| formula | space group | system | method | remark | result |
|---|---|---|---|---|---|
| GeSn2Se6 | C2/m | - | rVV10 | without LO-TO splitting | highest Γ-point phonon frequency 228 1/cm |
| Cd2Zn2S3Se | Cmm2 | +3.6% uniaxial strain along [010], other dimensions held | r²SCAN0 | - | calculated electronic band gap 2.98 eV |